First-principles data

r²SCAN run on tetragonal Fe2B, Ga_Fe center, 1 in every 16 substituted finished: substitution energy = 1.03 eV
r²SCAN+SOC run on HfTi3Al2C2 (space group P3m1), Zr substituting for Ti (site 3 of 3), 1 in 12 finished: substitution energy = 0.26 eV